Simulation summary

r2SCAN gives BiCa4AsO [I4mm] (at T = 300 K) a κL along a of 3.3 W m⁻¹ K⁻¹, a κ_lat (b axis) of 3.3 W m⁻¹ K⁻¹ and a κL along c of 2.1 W m⁻¹ K⁻¹.
r2SCAN+rVV10 gives Cd2SnSiAs4 [I-42m] (at 600 K) a κL along a of 2.8 W m⁻¹ K⁻¹, a κ_lat (b axis) of 2.8 W m⁻¹ K⁻¹ and a κL along c of 1.9 W m⁻¹ K⁻¹.